Computed values

β-gallia, O-site C paired with a missing O atom (C(O)–v(O)), O sites with 3 Ga ligands, mean bond length 1.91 Å, and 4 Ga ligands, mean bond length 2.01 Å, net spin moment 0 μB when the charge is +2 and 1 μB when it is +1, metastable geometry at charge +2 by HISS (remark: one charge is never the lowest (negative U); this method missed its lab check) => transition level ε(2+/+) measured from the VBM 2.42 eV, transition level ε(2+/+) measured down from the CBM 2.98 eV
ordered AlSb0.5As0.5 (space group P-4m2, tetragonal), Al-site W (W(Al)), alloy with an ordered atomic arrangement by HSE (remark: spin-orbit coupling matters here, and is left out; less sure for a partly filled d or f shell) => transition level ε(+/0) measured from the VBM 0.76 eV, donor ionization energy (+/0) 0.59 eV
4H-carborundum (space group P6_3mc, hexagonal), C-site Cl paired with Si-site P (Cl(C)–P(Si)), energetically preferred configuration in each charge state by DD-r2SCAN (remark: its two charges lie on unlike sites or axes; not checked against measurements) => transition level ε(2+/+) measured from the VBM 2.37 eV, linear pressure coefficient of ε(+2/+1) − E_VBM 6 meV/GPa, d[E_C − ε(+2/+1)]/dP -3 meV/GPa
ordered Hf0.5Zr0.5O2 (space group Pc, monoclinic), Hf-site Sc paired with a missing O atom (Sc(Hf)–v(O)), on the O sublattice with 2 Hf and 2 Zr neighbours, average bond length 2.19 Å, total magnetization 1 μB for q = -2 and 0 μB for q = -3, in a metastable structure at q = -3 by r²SCAN (remark: the pair isn't bound at some charges; one charge would lose its carrier to a band; the host itself traps this carrier about as well; this method missed its lab check) => transition level ε(2-/3-) measured from the VBM 4.70 eV, transition level ε(2-/3-) measured down from the CBM -0.24 eV
elemental silicon-I, substitutional Au impurity paired with a H interstitial defect (Au(Si)–H(i)), energetically preferred configuration in each charge state by DD-r2SCAN (remark: the spin is unsure) => acceptor ionization energy (0/-) 0.63 eV, linear pressure coefficient of ε(0/-1) − E_VBM -8 meV/GPa, d[E_C − ε(0/-1)]/dP -9 meV/GPa
beta-trisilicon tetranitride, Si-site Mg paired with Si on the N site (Mg(Si)–Si(N)), N site, CN = 3 (Si), d_avg = 1.74 Å, M = 0 μB (q = +3), 1 μB (q = +2) by HSE (remark: it has rearranged away from the named sites) => transition level ε(3+/2+) measured from the VBM 2.45 eV, transition level ε(3+/2+) measured down from the CBM 3.31 eV
cubic zinc(II) sulfide, S-site C (C(S)) by r2SCAN with HSE06 band edges (remark: the host's gap may be too narrow) => transition level ε(3+/2+) measured from the VBM 0.32 eV, transition level ε(3+/2+) measured down from the CBM 3.05 eV, transition level ε(-/2-) measured from the VBM 2.01 eV, transition level ε(-/2-) measured down from the CBM 1.37 eV
trigonal yttrium oxide fluoride, Y-site Bi (Bi(Y)) by DD-RSH-CAM (remark: spin-orbit coupling matters here, and is left out; a charge may not be stable; the carriers may be the host's own; the host's gap may be too wide) => transition level ε(2+/+) measured from the VBM 2.41 eV, transition level ε(2+/+) measured down from the CBM 6.11 eV